Simulation summary

| Compound | Symmetry | System | Functional | Remark | Result | measured |
|---|---|---|---|---|---|---|
| TiV₂ | No. 227 | - | r2SCAN meta-GGA | - | mean atomic volume 14.9 A^3/atom | - |
| TiSn₂ | No. 140 | at the lattice parameters of MnSn₂ | DFT-LDA | - | D(E) averaged from about 0.2 eV below to about 0.2 eV above EF 0.830 states/eV per atom | - |
| K6Si2O7 | P21/c | +0.8% uniaxial strain along [010] | mBJ | - | computed E_gap 6.78 eV | - |
| Hf₆CN₅ | No. 164 | - | PET-MAD-S 1.6 (machine-learned potential) | - | elastic stiffness coefficient c44 179.6 GPa; Poisson's ratio νH in the Hill approximation 0.242; longitudinal acoustic velocity (polycrystalline average) 5.523 km s⁻¹; aggregate shear-wave velocity VS 3.221 km s⁻¹; Debye temperature derived from elastic moduli 467.4 K | - |
| WHfV₂O₈ | No. 65 | alternating spin-up and spin-down (001) planes | DFT-LDA | - | D(E) averaged from about 0.4 eV below to about 0.4 eV above EF 0.665 states/eV per atom; maximum spin magnetic moment on a single atom 1.009 μ_B; energy relative to the ferromagnetically initialized configuration 50.45 meV per V atom | - |
| L10 FePd | P4/mmm | - | EAM (force field) | without LO-TO splitting | highest Γ-point phonon frequency 243 cm-1 | - |
| YSc₂In₃N₆ | No. 44 | - | PET-OMAD-S (machine-learned potential) | - | mean atomic volume 12.4 A^3/atom | - |
| CoFe | No. 221 | - | r2SCAN meta-GGA | - | elastic stiffness coefficient c12 141.8 GPa; elastic stiffness coefficient c44 147.2 GPa; maximum spin magnetic moment on a single atom 3.107 μ_B; Poisson's ratio νH in the Hill approximation 0.252; longitudinal acoustic velocity (polycrystalline average) 6.506 km s⁻¹; aggregate shear-wave velocity VS 3.744 km s⁻¹ | ordered moment 2.9 μB (for Fe, ordered alloy, neutron diffraction and magnetometer) |